With PW91, we obtain for neutral $\mathrm{Vac_{Hf}}$ in HfSiC$_2$ (space group #160) (relative to the pure elements, supercell of 28 atoms) (remark: doubtful: it includes the strain energy of another functional's geometry) a defect formation enthalpy ΔH$_f$ of 7.14 eV.